crystal  system  method  shortest Sb–Ge distance around Sb (×4) [angstrom]  force constant k of the Sb–Ge stretch (4 nearest Ge atoms) [eV/Å²]
Ge  antimony at a substitutional site, charge state +1  HSE06 hybrid DFT  2.62  6.7